Formula, Space group, System, Functional, Remark, Result
substitutional Si on the Se site in freestanding 1T-SnSe2 monolayer, -, -, DFT-HSE06, the carrier is lower when delocalised; one charge is never the lowest in HSE06 (negative U); such values missed their lab check, ε(1-/2-) − Ev 2.04 eV; Ec − ε(1-/2-) -0.52 eV; ε(-1/-2) − E_vac -4.54 eV
gaseous BCl3(NH3), -, name: amminetrichloroboron, G0W0@ωB97X-D3(BJ)//ωB97X-D3(BJ), not checked against measurements, "ionization energy of occupied level 9, counted from the highest, degenerate levels grouped 24.5 eV; ionization energy of occupied level 10, counted from the highest, degenerate levels grouped 25.7 eV; ionization energy of occupied level 11, counted from the highest, degenerate levels grouped 31.3 eV"
monoclinic HfO2, P21/c, "magnesium-on-hafnium substitution neighboring a niobium-on-hafnium substitution (Mg_Hf–Nb_Hf), charge -2, spin 1/2, about C1 symmetry, nucleus: Hf with 7 O at 2.05 to 2.25 Å, 3.39 Å from the atom with the most spin", r2SCAN on HSE06 geometries, hardly checked against measurements for such a metal; the isotropic part lacks core polarization, isotropic component of the ¹⁷⁷Hf hyperfine tensor 3.67 MHz; axial part (A∥ − A_iso)/2 of the ¹⁷⁷Hf hyperfine tensor 0.53 MHz
monoclinic Ga2O3, -, "indium-on-gallium substitution neighboring a zinc-on-gallium substitution (In_Ga–Zn_Ga), charge 0, spin 1/2, on the Ga site with 4 O at a mean 1.84 Å and the Ga site with 6 O at a mean 2.00 Å, about Cs symmetry, nucleus: O with 1 Zn at 2.02 Å and 2 Ga at 2.05 Å, with the most spin", DD-PBE0 on HSE06 geometries, -, isotropic part of the ¹⁷O hyperfine tensor -52.8 MHz; ¹⁷O anisotropic hfi parameter (A∥ − a)/2 -130 MHz; CQ(¹⁷O) -13.9 MHz; N↑ − N↓ in the atom's Voronoi cell 0.880 electrons
α-quartz SiO2(10-10) surface with 7.6 vicinal Si-OH groups per nm², -, "etch step (*O)SiF3 + HCl(g) → *OH + SiClF3(g) (HCl breaking the last Si-O back bond; once the site has reacted with 2 HF), 1.31 nm² slab model", transition-state theory on rev-vdW-DF2//r2SCAN+rVV10, r2SCAN+rVV10 missed its lab check on barriers; a higher saddle may lie on the way, common logarithm of the rate in s⁻¹ per empty site for crossing the barrier from the gas at 1 Torr and 25 °C -16.4; common logarithm of the rate in s⁻¹ per empty site for crossing the barrier from the gas at 1 Torr and 250 °C -8.6; common logarithm of the rate in s⁻¹ per empty site for crossing the barrier from the gas at 1 Torr and 600 °C -4.4; log10 of the rate constant in s⁻¹ for reaction from the adsorbed state at 25 °C -12.1; log10 of the rate constant in s⁻¹ for reaction from the adsorbed state at 250 °C -1.9; log10 of the rate constant in s⁻¹ for reaction from the adsorbed state at 600 °C 3.6
hydroxylated α-Al2O3(0001) termination with 15.3 μ-OH/nm², -, "Cu atom (in C8H17Cu2N2; bonded to N and Cu, and to O of the surface; one of 2 alike) of the adsorbed product of the step O-H* + [Cu(iPr-amd)]2 → O-Cu2(iPr-amd)* + HiPr-amd (iPr-amd = N,N'-diisopropylacetamidinato), surface coverage 0.73 nm⁻²", r2SCAN on r2SCAN+rVV10 geometries, the product may have lower forms, "Cu Bader charge (ground state) 0.56 e; Bader atomic charge q(Cu) in the core-hole final state, hole charge counted 1.20 e; Bader electron gain ΔN of the adsorbate in response to core ionization (overestimates the transferred charge) 0.17; CLS_max − CLS_min for Cu 2p3/2 over like atoms (initial state) 0.18 eV"
second transition state of Ga-N bond breaking during aqueous etching of GaN with H3PO4 (modeled by the Ga(NH2)2(NH3)-NHGa(NH2)2(NH3) cluster), -, "3 further explicit waters, etchant at 1 mol/L, a path on which the metal first binds the new group; at this point: Ga-N breaks", B3LYP-D4/C-PCM, -, d(Ga–N) for the bond to the leaving group 3.017 Å; magnitude of the imaginary vibrational frequency 112 1/cm
"H2O(ads) → OH(ads) + H(ads) on Ru(0001) with 1.3 nm⁻² of preadsorbed 2,4-dimethylpentadienyl", -, "1.59 nm² cell, dmpd: 2,4-dimethylpentadienyl", optB88-vdW//rev-vdW-DF2, not checked against measurements, ΔE of reaction with adsorbates at infinite separation -0.43 eV
"Ge(111), with one H on each top Ge atom", -, "etch step (*Ge)GeF3 + H2O(g) → *GeH + GeF3(OH)(g) (H2O breaking the last Ge-Ge back bond), 1.25 nm² cell", r2SCAN+rVV10, not checked against measurements, binding energy of the reactant to the surface (negative if bound) -0.39 eV; ΔE (separated reactants → separated products) 0.66 eV; reaction energy before product desorption (relative to isolated reactants) 0.38 eV; desorption energy of the gas-phase product 0.28 eV
cubic zinc-blende GaN with 8.33% of the cations substituted by Be and 8.33% by Ti, -, "fully relaxed Ga40Be4Ti4N48 supercell, one special quasi-random structure", DFT (LDA), not checked against measurements, E − Ewz -0.6 meV per formula unit
alpha-quartz GeO2, P3121, "Cl migration by the interstitial mechanism, path: the lowest for long-range travel along one line, charge +1", DFT-r2SCAN, not checked against measurements, "Em 0.98 eV; pressure derivative of the migration barrier, dE_m/dP 10.5 Å^3; ∂Em/∂ε_biax in the (001) plane, tensile strain positive -47 meV/%; minimum strain derivative of the migration barrier over orientations, uniaxial stress along [100] (tensile strain positive) -54 meV/%; (∂Em/∂ε)_max over orientations, uniaxial stress along [100], tension positive 10 meV/%"
non-crystalline In–Ga–Zn oxide with [In]:[Ga]:[Zn] = 4:1:1, -, "O atom (neighbours Ga at 1.90 Å (which has 5 O), Zn at 2.05 Å (4 O), Zn at 2.06 Å (4 O), In at 2.16 Å (7 O)), undefected host, quenched structure no. 6, broadening width 1 eV, energies corrected to reproduce the experimental peak in ZnO", r2SCAN with a full core hole, such values missed their lab check; a learned potential made the glass, energy position of peak 5 of 5 in the O K-edge X-ray absorption near-edge structure 544.7 eV
(-111)-oriented monoclinic ZrO2 after surface hydroxylation (4.5 × 10¹⁴ OH/cm² in bridging sites), -, "Si atom (bonded to 4 Cl, and to 2 O of the surface) of intact adsorbed SiCl4, surface coverage 0.75 nm⁻²", r2SCAN on r2SCAN+rVV10 geometries, "partly dissociated, with a bond stretched by over 18%; a bond of the surface opens", "Si Bader charge (ground state) 2.98 e; Bader atomic charge q(Si) in the core-hole final state, hole charge counted 2.48 e; Bader electron gain ΔN of the adsorbate in response to core ionization (overestimates the transferred charge) 0.43"
fluorinated m-ZrO2(-111) with 18.0 F/nm², -, "reaction Zr* + 4 F* + 2 CH3OH(g) → Zr vacancy + ZrF2(OCH3)2(g) + 2 HF(g) at a top Zr atom (originally bonded to 6 F; already out on the surface, 6.4 Å from its lattice site), surface: rebuilt, cell area: 1.33 nm²", rev-vdW-DF2//r2SCAN+rVV10, "r2SCAN+rVV10 missed its lab check on which materials etch; the surface has many rebuilt forms, and lower ones may exist; the surface is metastable, as it has a lower form", total reaction energy per atom removed 2.78 eV
(50-53) twin–matrix interface in TaN (structure type WC), -, -, DFT-r2SCAN, a lower structure may exist, nearest-neighbour N–N spacing (minimum) 2.66 Å; shortest N–Ta interatomic distance 2.01 Å; nearest-neighbour Ta–Ta spacing (minimum) 2.76 Å
"α-In2Se3-like Ga2Te3 homobilayer in AbBcA BaCcB registry (bottom layer tetrahedral side down, top layer tetrahedral side up)", -, "sites labeled bottom to top, uppercase for anions and lowercase for cations", HSE06 on r2SCAN+rVV10 geometries, "not checked against measurements; a layer's own planes slip at some shifts, so it may keep its form only by symmetry", computed VBM–CBM gap 0.58 eV